α-tantalum hemicarbide (space group P3̄m1), (0001)-plane biaxial strain: +2.4%, cell clamped out of plane | r2SCAN | density of states at the Fermi level 0.238 states/eV per atom | mean Fermi velocity 4.637 10⁵ m/s
TiNbAl₂ (space group P4/mmm) | PBE (remark: doubtful) | mean Fermi velocity 3.686 10⁵ m/s
FeCo₉ (space group Amm2), uniaxial [010] strain of -1% | PET-OMat-S (machine-learned potential) | volume 10.7 Å³ per atom
ordered WS₀.₇₅Se₁.₂₅ (space group Cm), ordering with Cm symmetry, 40% of pairs unlike | r²SCAN+rVV10 (remark: doubtful: it includes the strain energy of another functional's geometry) | energy of formation -0.74 eV per atom
WAs2O7 (space group P21/c), +1.6% biaxial strain in the (010) plane | LDA (remark: doubtful) | hole mass (harmonic mean over directions) 2.158 m_e
GeZr₂O₆ (space group P3̄m1), cell parameters taken from HfZr₂O₆ | PBE | calculated smallest direct gap 2.096 eV
KLaC₂O₆ (space group Cm), +1.5% (001) biaxial strain | PBEsol | lattice constant a 6.462 Å | lattice constant b 5.258 Å | lattice constant c 8.241 Å | density 3.644 g/cm³ | mean distance to the nearest neighbour 1.543 Å | shortest distance from C to its first shell of neighbours 1.250 Å
Hf₂CN (space group R3̄m) | PBEsol | volume 11.8 Å³ per atom
RuIn₂ (space group Fddd) | MACE-MPA-0 (machine-learned potential) | energy of formation 0.08 eV per atom
CuAu-ordered InGaSb2 (space group P-4m2), +0.8% uniaxial strain along [100] | PBEsol | lowest optical phonon at the zone centre (negative if imaginary) 42.12 cm⁻¹
L12 Fe₃Ga, uniaxial [001] strain of -1.5% | LDA | net moment 1.66 μB per atom
Ba2MnNiO6 (space group P4/mmm) | PBE | density 6.464 g/cm³ | mean distance to the nearest neighbour 2.102 Å | lattice constant a 3.918 Å | lattice constant c 8.103 Å | mean distance from the Ni site to its 6 nearest neighbours 2.025 Å
Y₂HfGeO₇ (space group Cm), uniaxial [010] strain of -0.8% | PBEsol | longest distance from Ge to its first shell of neighbours 1.797 Å | mean transverse strain 0.242 %
Ti₃NiSi₄ (space group Pm), uniaxial [001] strain of -0.75% | r2SCAN | calculated band gap 0.00 eV
In₃Al₃PAs₅ (space group P3m1), (0001)-plane biaxial strain: +3%, cell clamped out of plane | HSE06@PBE | calculated smallest direct gap 1.094 eV
MoW₂S₉ (space group Cmmm), P = 4 GPa | r2SCAN | density of states within about 0.4 eV of the Fermi level 0.547 states/eV per atom
Ta₃Co₈Al (space group C2/m), P = 4.5 GPa | LDA | density of states within about 0.4 eV of the Fermi level 0.686 states/eV per atom
CdI2-type hafnium diselenide, (0001)-plane biaxial strain: -3%, cell clamped out of plane | PBE+D3(BJ) (remark: without LO-TO splitting) | top optical phonon 233 cm⁻¹
CdAuP₃ (space group C2/m), -1% (010) biaxial strain | PBE+D3(BJ) | calculated band gap 0.00 eV
Mg₃Cd₃S₅Se (space group P3m1), [11̄00], [112̄0] shear strain component = +6.75% | PBE | energy relative to the unstrained cell 6.168 meV/atom | shear stress 1.158 GPa
titanium dioxide (TiO₂) (space group P3₂21), +1.2% (112̄0) biaxial strain | PBEsol | strain normal to the (11-20) plane -1.560 %
B1 germanium carbide | GFN1-xTB (tight binding) | density of states within about 0.2 eV of the Fermi level 0.475 states/eV per atom | mean Fermi velocity 5.470 10⁵ m/s | energy relative to the P63/mmc structure 812.8 meV/atom
ZnSn3O4 (space group P4mm) | HSE06@PBE | calculated smallest direct gap 2.297 eV
KScTi₂O₆ (space group Pmm2) | MACE-MPA-0 (machine-learned potential) | lowest optical phonon at the zone centre (negative if imaginary) -29.47 cm⁻¹